Simulation summary

With r2SCAN, we obtain for LiLu2CCl2 (P-3m1, trigonal) a net magnetic moment of 0.00 μB per atom.
With r2SCAN, we obtain for CeTh2O6 (P-3m1, trigonal) a net magnetic moment of 0.00 μB per atom.
Calculations on CsLaRh4P4 (P4/mmm, tetragonal) with r2SCAN yield a net magnetic moment of 0.05 μB per atom.
With r2SCAN, we obtain for UO2Br2 (Pnma) a net magnetic moment of 0.00 μB per atom.
With r2SCAN, we obtain for Na2SrAgH5 (I4/mcm) a net magnetic moment of 0.00 μB per atom.
Calculations on BaLaCu4 (P6/mmm, hexagonal) with r2SCAN yield a net magnetic moment of 0.00 μB per atom.
Calculations on Cs2Cu4O3 (C2/m) with r²SCAN+rVV10 yield a net magnetic moment of 0.00 μB per atom.
With r²SCAN+rVV10, we obtain for Pb2(HF2)(PF6)F2 (P-1) a net magnetic moment of 0.00 μB per atom.
With LDA, we obtain for Cu6Ga4S9 (P1, triclinic) a net magnetic moment of 0.00 μB per atom.
Calculations on ZnCl2 (R-3m) with rev-vdW-DF2 yield a net magnetic moment of 0.00 μB per atom.
With PBEsol, we obtain for Rh6Ir3Au (P4/mmm, tetragonal) a net magnetic moment of 0.00 μB per atom.
Calculations on MgTiW3N6 (P-31m, trigonal) with HSE06 yield a net magnetic moment of 0.00 μB per atom.
Calculations on LaZrBi (P4/nmm, tetragonal) with PBE yield a net magnetic moment of 0.09 μB per atom.
Calculations on La2NiRu (Pm-3m, cubic) with r2SCAN yield a net magnetic moment of 0.00 μB per atom.
With r²SCAN+rVV10, we obtain for Ba2SnP2 (Pnma, orthorhombic) a net magnetic moment of 0.00 μB per atom.
With r2SCAN, we obtain for CsCl-type ruthenium monoaluminide a net magnetic moment of 0.00 μB per atom.